We ran DD-r2SCAN on C on O's site next to Ga on Al's site in α-Al2O3 (R-3c) (in its lowest form at each charge) (remark: not checked against measurements) and found that its relaxation volume (charge 0) is 8.1 Å³. When F trapped at a vacancy of Ti in Ti5Si3 (P63/mcm) (the lowest of the inequivalent Ti sites, F next to 5 Ti) is calculated with r²SCAN (remark: rough, from a coarse k-mesh), the relaxation volume is 0.2 Å³. We ran HSE06 on S on O's site next to a vacancy of O in monoclinic HfO2 (P21/c) (in its lowest form at each charge) (remark: not checked against measurements) and found that its relaxation volume (charge +1, Fermi level at the valence band top) is 2.8 Å³ and its relaxation volume (charge +1, Fermi level at the conduction band bottom) is 2.9 Å³. We ran HSE06 on a Ga–Te defect pair (Ga_Sb–Te_Sb) in gallium(III) antimonide (GaSb) (lowest-energy structure taken separately for each charge) (remark: not checked against measurements) and found that its relaxation volume (charge -1, Fermi level at the valence band top) is -3.8 Å³, its relaxation volume (charge -1, Fermi level at the conduction band bottom) is -28.4 Å³, its slope of the formation energy with tensile biaxial strain in the (001) plane (charge -1, Fermi level at the valence band top, minimum over orientations) is 13 meV/%, its slope of the formation energy with tensile biaxial strain in the (001) plane (charge -1, Fermi level at the valence band top, maximum over orientations) is 18 meV/%, its slope of the formation energy with tensile strain under uniaxial stress along [110] (charge -1, Fermi level at the valence band top, minimum over orientations) is 5 meV/% and its slope of the formation energy with tensile strain under uniaxial stress along [110] (charge -1, Fermi level at the valence band top, maximum over orientations) is 8 meV/%. When N on O's site next to Si on Hf's site in HfSiO4 (I41/amd) (in its lowest form at each charge) is calculated with HSE06 (remark: not checked against measurements), the relaxation volume (charge +1, Fermi level at the valence band top) is -8.8 Å³, the relaxation volume (charge +1, Fermi level at the conduction band bottom) is -4.8 Å³, the slope of the formation energy with tensile biaxial strain in the (001) plane (charge +1, Fermi level at the valence band top) is 309 meV/%, the slope of the formation energy with tensile strain under uniaxial stress along [100] (charge +1, Fermi level at the valence band top, minimum over orientations) is 132 meV/% and the slope of the formation energy with tensile strain under uniaxial stress along [100] (charge +1, Fermi level at the valence band top, maximum over orientations) is 162 meV/%. We ran r²SCAN on He in an interstitial position in aluminium arsenide (AlAs) (in the energetically most favorable arrangement on its migration route) (remark: not checked against measurements) and found that its relaxation volume (charge 0) is 4.0 Å³. When a N–S defect pair (N_Si–S_Si) in elemental silicon (Si) (lowest-energy structure taken separately for each charge) is calculated with r²SCAN, the relaxation volume (charge 0) is -22.2 Å³, the slope of the formation energy with tensile biaxial strain in the (001) plane (charge 0) is 170 meV/%, the slope of the formation energy with tensile strain under uniaxial stress along [110] (charge 0, minimum over orientations) is 9 meV/% and the slope of the formation energy with tensile strain under uniaxial stress along [110] (charge 0, maximum over orientations) is 150 meV/%. We ran r²SCAN on V_S at the (111) ISF in zinc monosulfide (ZnS) (F-43m, #216) (q = 0) and found that its relaxation volume (far from the fault) is -19.3 Å³.